DFT results

| formula | space group | method | result |
|---|---|---|---|
| CoCu<sub>2</sub> | C2/m | EAM (force field) | bulk modulus 127 GPa |
| InGaAlSb<sub>3</sub> | P3m1 | SevenNet-l3i5 (machine-learned potential) | lowest optical phonon at the zone centre (negative if imaginary) 31.16 cm⁻¹ |